| compound | space group | system | theory | remark | result |
|---|---|---|---|---|---|
| (110) RuAl with 1.0 F nm⁻² on its terrace | - | etch step *RuF2 + *F → RuF3(g) (the Ru is an adatom, and takes F from the terrace), surface area of 1.00 nm² per cell | rev-vdW-DF2//r2SCAN+rVV10 | not checked against measurements; a higher saddle may lie on the way; a structure isn't fully relaxed; its electronic state is in doubt; r2SCAN+rVV10's magnetism here may be an artefact; the open-shell product is less sure | overall barrier (largest rise from any state to a later one, desorption included) 5.43 eV |
| monoclinic zirconia | - | Ni-on-Zr substitution, M_tot = 2 μ_B at q = -2, M_tot = 1 μ_B at q = -3 | DD-r2SCAN | the carrier changes its orbital on the way; one vibration describes it poorly; such barriers missed their lab check, and real ones can be far lower | classical capture barrier from the configuration-coordinate curves (electron capture at charge -2) 0.49 eV |
| zinc-blende CdTe | F-43m | Zn on Cd's site, in its lowest form at each charge | DFT-r2SCAN | not checked against measurements | relaxation volume (charge 0) -14.8 Å³; slope of the formation energy with tensile biaxial strain in the (001) plane (charge 0) 24 meV/%; slope of the formation energy with tensile strain under uniaxial stress along [110] (charge 0) 12 meV/% |
| OH- and H-passivated Si(100)-2×1 with one of each per dimer, lined up on opposite sides of the dimer row | - | reaction O-H* + O-Ta(NMe2)4* → (O)2Ta(NMe2)3* + HNMe2 (later ligand exchange; following O-H* + Ta(NMe2)5 → O-Ta(NMe2)4* + HNMe2; the grafted Ta is bonded to one O of the surface), in-plane supercell area of 1.18 nm² | r2SCAN+rVV10 | not checked against measurements; may be largely strain | reaction energy (to the separated products) 0.04 eV; reaction energy (to the adsorbed products, before desorption) -0.52 eV; desorption energy of the gaseous product 0.56 eV |
| ditantalum nitride | P-3m1 | free-standing (01-11) slab, 1.87 nm thick,, 24 atomic planes, Ta termination top and bottom, bulk-truncated d12(Ta–N) = 0.18 Å, 300 K, I ∥ [2-1-10] | PBEsol on rescaled r2SCAN geometries | not checked against measurements | ballistic conductance per width (Fermi level shifted by -0.2 eV) 11.1 G₀/nm; ballistic conductance per width (Fermi level shifted by -0.1 eV) 13.0 G₀/nm; ballistic conductance per width (Fermi level shifted by +0.1 eV) 15.4 G₀/nm; ballistic conductance per width (Fermi level shifted by +0.2 eV) 15.3 G₀/nm |
| a-Si2N2O surface with 1.7 NH2, 3.4 OH and 3.4 NH per nm², after 5.1 HCl per nm² have adsorbed | - | surface area of 1.18 nm² per cell | r2SCAN+rVV10 | a rebuilt layer, which a real surface needn't reach; from a provisional projection; one patch of a glass that a learned potential made; the starting surface has a lower form | mean ICOHP of the intact back bonds to Si before the modification (surface N bonded to 1 H of the added atoms) -8.29 eV; mean ICOHP of the intact back bonds to Si after the modification (surface N bonded to 1 H of the added atoms) -7.59 eV |
| interstitial oxygen near the interface between amorphous HfO2 and the underlying amorphous Al2O3 | - | distance to interface 1 = 4.9 Å, in a-Al2O3, local coordination 2 Al + 1 O at q = 0, 3 Al at q = -2 | DFT-HSE06 | one site in one model; the defect moves or rebonds away from this site; not converged with the cell's size; its depth differs with its charge; this method missed its lab check | transition level above valence band of amorphous HfO2 (0/-2) 2.13 eV; transition level below conduction band of amorphous HfO2 (0/-2) 3.43 eV; transition level above valence band of amorphous Al2O3 (0/-2) 2.09 eV; transition level below conduction band of amorphous Al2O3 (0/-2) 3.35 eV |
| beta-gallium oxide | - | C-on-O substitution paired with a Ge-on-Ga substitution, charge 0, spin 1/2, on the Ga site with 4 O at a mean 1.84 Å and the O site with 3 Ga at a mean 1.87 Å, about C1 symmetry, nucleus: O with 3 Ga at 1.85 to 1.94 Å, 2.96 Å from the atom with the most spin | r2SCAN on HSE06 geometries | in a test radical the isotropic part was over 25% off the all-electron value | isotropic ¹⁷O hyperfine coupling a -12.5 MHz; axial ¹⁷O hyperfine coupling b (A∥ = a + 2b) -5.19 MHz |
| the reaction NbF5* → NbF4* + F* on Si-terminated NbSi2(10-12) precovered with 13.7 F per nm² | - | 1.53 nm² cell | optB88-vdW//rev-vdW-DF2 | the same calculation in rev-vdW-DF2 missed its lab check on clean surfaces' barriers; the surface itself rearranges; an adsorbed state may be short-lived; it may split as it lands; the layer rearranges into a higher form than its reference, and a lower one may exist; may include a further rebuilding of the surface; no saddle, and the path may rise further | energy of the proposed path's top above the adsorbed reactant 2.69 eV |
| Si3H8_ads + Br_ads → SiH3SiH2SiH2_ads + HBr_ads on the Si-terminated tetragonal WSi2(112) surface pre-covered by 6.4 bromine atoms per square nanometre | - | in-plane cell area 1.24 nm² | harmonic transition-state theory on rev-vdW-DF2 | this method missed its lab check on clean surfaces' barriers; the surface itself rearranges; the layer rearranges into a lower form than its reference; the layer has a lower arrangement that the search missed; the barrier may be too high, as the path starts above the reactants' lowest state; the layer rearranges into a higher form than its reference, and a lower one may exist | log10 of the backward rate constant in s⁻¹ (300 °C, per site at unit coverages) 4.6 |
| gaseous Ta(SH) | - | name: (sulfanyl)tantalum | binary-encounter-Bethe (BEB) theory on G0W0 levels//ωB97X-D3(BJ) | not checked against measurements; a ground state's spin is unsure | total electron-impact ionization cross section at 50 eV 11.8 Å²; total electron-impact ionization cross section at 70 eV 11.6 Å²; total electron-impact ionization cross section at 100 eV 10.6 Å²; total electron-impact ionization cross section at 200 eV 7.78 Å²; total electron-impact ionization cross section at 500 eV 4.33 Å²; total electron-impact ionization cross section at 1000 eV 2.57 Å² |
| rock-salt Al0.75Sc0.25N co-doped with 8.33 at.% Ca and 8.33 at.% Hf (cation basis) | - | zero pressure, one Al28Sc12Hf4Ca4N48 SQS | r2SCAN+rVV10 | the same calculation in HSE06 missed its lab check | calculated band gap (counting any defect levels) 1.0 eV |
| substitutional Hf on the Ti site in amorphous Ti42Si8N50 | - | average over sites | DFT-r2SCAN | a learned potential made the glass | Bader charge of Hf 2.11 e; Bader volume of Hf 11.6 Å³; magnetic moment of Hf 0 μB; distance from Hf to its nearest atom 2.09 Å |
| an interstitial N2 molecule in amorphous In-Ga-Zn oxide (In:Ga:Zn = 1:1:4) | - | mean over sites beside voids | r2SCAN + transition-state theory | a learned potential made the glass; not checked against measurements; a lower hop is often missed; one hop doesn't show how mobile it is | log10 of the lowest-barrier hop's rate per second (charge 0, N2 moves to another place, at 100 °C) -12.0; log10 of the lowest-barrier hop's rate per second (charge 0, N2 moves to another place, at 250 °C) -5.0; log10 of the lowest-barrier hop's rate per second (charge 0, N2 moves to another place, at 400 °C) -1.1 |
| H abstraction from adsorbed BH2OC(CF3)(CHC(CF3)(O)), giving BHOC(CF3)(CHC(CF3)(O))* + H*, on Ru(0001) | - | - | harmonic transition-state theory on RPBE//rev-vdW-DF2 | a lower, chelated state may have been missed; DFT didn't follow the whole path | log10 of the forward rate constant in s⁻¹ (200 °C) 11.7; log10 of the forward rate constant in s⁻¹ (300 °C) 11.9; log10 of the forward rate constant in s⁻¹ (400 °C) 12.0 |
| zircon-type ZrSiO4 | - | Al-on-Si substitution paired with an Y-on-Zr substitution, -1 charge state, S = 1/2, symmetry close to Cs | r2SCAN on HSE06 geometries | - | net spin on all the Al atoms -0.01 electrons; net spin on all the O atoms 1.03 electrons; net spin on all the Si atoms 0.00 electrons; net spin on all the Y atoms -0.01 electrons; net spin on all the Zr atoms -0.02 electrons |
| unpassivated clean AlSb(110) surface | - | reaction P2(g) → P2* (adsorption of a growth species), A = 1.61 nm² per surface cell | ωB97M-V//r2SCAN+rVV10 | not checked against measurements; includes a rearrangement of the surface | adsorption energy (negative if bound) -0.84 eV |
| gas-phase dissociative ionization e⁻ + GaH(NMe2) → GaH + NMe2⁺ (rearranged) + 2 e⁻ | - | - | CCSD(T)//ωB97X-D3(BJ) | not checked against measurements | thermochemical threshold energy at 0 K 7.42 eV |
| lead zirconate | Pbam | Ru at an interstitial site | DD-RSH-CAM | this charge state isn't settled | distance from the Ru atom to its nearest neighbour, O (charge +5) 1.86 Å; distance from the Ru atom to its nearest neighbour, O (charge +4) 1.86 Å; distance from the Ru atom to its nearest neighbour, O (charge +3) 1.91 Å; distance from the Ru atom to its nearest neighbour, O (charge +2) 2.11 Å; distance from the Ru atom to its nearest neighbour, O (charge +1) 2.13 Å; distance from the Ru atom to its nearest neighbour, O (charge 0) 2.13 Å |
| amorphous In-Ga oxide (In:Ga = 1:2) | - | O atom (neighbours Ga at 1.86 Å (which has 4 O), Ga at 1.96 Å (5 O), Ga at 2.17 Å (5 O), In at 2.28 Å (7 O)), defect-free, quenched sample 1, 1 eV broadening, energy scale calibrated to ZnO's measured peak | LAK with a full core hole on r2SCAN geometries | such values missed their lab check; a learned potential made the glass | onset of the O K-edge absorption (where the cross-section reaches 0.25 Mb) 532.72 eV; centroid of the O K-edge absorption (over 528 to 548 eV) 538.84 eV; peak energy of the O K-edge absorption (1st of 4 peaks) 534.2 eV; peak energy of the O K-edge absorption (2nd of 4 peaks) 536.3 eV; peak energy of the O K-edge absorption (3rd of 4 peaks) 538.3 eV; peak energy of the O K-edge absorption (4th of 4 peaks) 543.6 eV |
| hydrogenated amorphous silicon (a-Si:H) containing 10% hydrogen (H12Si108 supercell) | - | reaction Si-H + HCl → Si-Cl + H2 of one molecule with one Si-H bond, for the bond that gave the lowest TS in the search | r2SCAN+rVV10 | barely checked against measurements; a learned potential made the glass; probably about 0.2 eV too low, to judge by coupled cluster on molecules; a higher saddle may lie on the way | activation barrier (from the molecule's lowest state beside the bond) 1.02 eV |
| polar orthorhombic (Pca21) HfO2 with Ti on 6.25% of the cation sites | - | (001) film at +2% biaxial strain, one quasi-random Hf30Ti2O64 cell, uniform polarization reversal with the polar and spacer layers swapping roles | r2SCAN+rVV10 | this method missed its lab check; the path passes a structure below both polar states; probably an upper bound; real films switch at far lower fields | intrinsic coercive field from the path's steepest slope (forward) 32.0 MV/cm; intrinsic coercive field from the path's steepest slope (backward) 25.8 MV/cm |
| zirconium disilicide | Cmcm | Pt at an interstitial site | optB86b-vdW on r2SCAN geometries | not checked against measurements | solution energy (against bulk Pt) -0.36 eV |
| non-crystalline GeO2 | - | one H2 molecule, energetically preferred site in one glass model, centered 2.72 Å from the nearest atom of the unperturbed network, closest approach H–O at 2.52 Å, guest at rest | r2SCAN+rVV10 | a learned potential made the glass | harmonic wavenumber of the guest with the glass held still (highest mode) 4300 cm-1; harmonic wavenumber of the guest with the glass held still (2nd highest mode) 510 cm-1; harmonic wavenumber of the guest with the glass held still (3rd highest mode) 350 cm-1; harmonic wavenumber of the guest with the glass held still (4th highest mode) 190 cm-1; harmonic wavenumber of the guest with the glass held still (5th highest mode) 170 cm-1; harmonic wavenumber of the guest with the glass held still (6th highest mode) 130 cm-1 |